cubic ZrPtGe (F$\bar{4}$3m, #216) | HSE06 | B$_{0}$: 164 GPa
Ga$_{2}$MoVZr$_{2}$ (P-4m2) | HSE06 | B$_{0}$: 156 GPa
monoclinic Sc$_{2}$YN$_{3}$ (P2$_{1}$/m, #11) | r²SCAN | B$_{0}$: 192 GPa
YNbSe4 (C2/c) | PBEsol | B$_{0}$: 68 GPa
trigonal Sc$_{3}$In$_{2}$GaN$_{6}$ (P3m1, #156) | PBEsol | B$_{0}$: 144 GPa
Rh2ZnIn (P4/mmm) | PET-MAD-S 1.6 (machine-learned potential) | B$_{0}$: 161 GPa
CaTiIrIn (F-43m) | N12 | B$_{0}$: 120 GPa
B2PN (R3m) | LDA | B$_{0}$: 233 GPa
hexagonal MgTi$_{2}$C (P6$_{3}$/mmc, #194) | PBEsol | B$_{0}$: 102 GPa
Ag2ZnCl4 (I-4) | PBEsol | B$_{0}$: 13 GPa
trigonal In$_{3}$AlP$_{2}$Sb$_{2}$ (P3m1, #156) | HSE06 | B$_{0}$: 56 GPa
tetragonal Au$_{5}$Pt$_{3}$ (P4/mmm, #123) | PBEsol | B$_{0}$: 214 GPa
tetragonal Pt$_{2}$IrCu$_{3}$ (P4/mmm, #123) | MACE-MPA-0 (machine-learned potential) | B$_{0}$: 185 GPa
Ba2CaSe3 (P-3m1) | PBEsol | B$_{0}$: 44 GPa
Ta2CuRuNi2Ga2 (C222) | r²SCAN | B$_{0}$: 209 GPa
tetragonal Ta$_{2}$AgAl (I4/mmm, #139) | HSE06 | B$_{0}$: 169 GPa
monoclinic Rb$_{2}$SrSn$_{2}$Se$_{4}$ (C2/m, #12) | PET-MAD-S 1.6 (machine-learned potential) | B$_{0}$: 21 GPa
hexagonal ZrTa$_{2}$GaC$_{2}$ (P6$_{3}$mc, #186) | PBEsol | B$_{0}$: 205 GPa
monoclinic Ba$_{3}$SrMg$_{2}$S$_{6}$ (Cm, #8) | PBEsol | B$_{0}$: 41 GPa
orthorhombic Mg$_{2}$Hg$_{2}$S$_{3}$Te (Cmmm, #65) | HSE06 | B$_{0}$: 70 GPa
rhombohedral Cd$_{3}$Zn$_{2}$Se$_{2}$Te$_{3}$ (R3m, #160) | Stillinger-Weber (force field) | B$_{0}$: 51 GPa
tetragonal CsRb$_{3}$N$_{6}$I$_{2}$ (P4, #75) | PBEsol | B$_{0}$: 16 GPa
trigonal Sr$_{2}$CaTe$_{3}$ (P$\bar{3}$m1, #164) | LDA | B$_{0}$: 41 GPa
ZnRuAs (P4/nmm) | HSE06 | B$_{0}$: 146 GPa